First-principles data

- Mg3Y3PtSi2 in P-62m, (10-10) surface, 18.6 Å film: DFT-r2SCAN density of states within about 0.2 eV of the Fermi energy 0.374 states/eV per atom
- AgCu in Cmmm: DFT-PBEsol density of states within about 0.2 eV of the Fermi energy 0.287 states/eV per atom
- Ti3Nb2Al2 in No. 166, (0001) slab, film 6.7 angstroms in thickness: DFT-r2SCAN density of states within about 0.2 eV of the Fermi energy 1.359 states/eV per atom
- Sc3RhAl3Sn2 in No. 189: DFT-HSE06 (remark: doubtful) density of states within about 0.2 eV of the Fermi energy 0.228 states/eV per atom
- Ni2Au3CuSn6 in No. 162, (11-20) slab, film 3.6 angstroms in thickness: DFT-PBEsol density of states within about 0.2 eV of the Fermi energy 0.644 states/eV per atom
- LaAuZn2Si in No. 44, (010) slab, film 12.7 angstroms in thickness: DFT-HSE06 density of states within about 0.2 eV of the Fermi energy 0.343 states/eV per atom
- Ti5Ru4Al in No. 123, (101) slab, film 12.0 angstroms in thickness: HISS density of states within about 0.2 eV of the Fermi energy 0.380 states/eV per atom
- CoNiGe in No. 189: DFT-HSE06 density of states within about 0.2 eV of the Fermi energy 0.323 states/eV per atom
- Ta4Rh5In in No. 123, (110) slab, film 8.1 angstroms in thickness: WC density of states within about 0.2 eV of the Fermi energy 0.848 states/eV per atom
- Hf3IrAl3Si2 in No. 189: DFT-PBEsol density of states within about 0.2 eV of the Fermi energy 0.613 states/eV per atom, Voigt–Reuss–Hill shear modulus 66.97 GPa, E_VRH 175.6 GPa, single-crystal elastic constant C11 214.6 GPa, single-crystal elastic constant C12 119.3 GPa, single-crystal elastic constant C13 118.1 GPa
- Sc3Zn2In in P4/mmm, (110) surface, 11.7 Å film: DFT (LDA) density of states within about 0.2 eV of the Fermi energy 1.022 states/eV per atom
- Mg2La8In in No. 12, (001) slab, film 7.6 angstroms in thickness: DFT-r2SCAN density of states within about 0.2 eV of the Fermi energy 1.203 states/eV per atom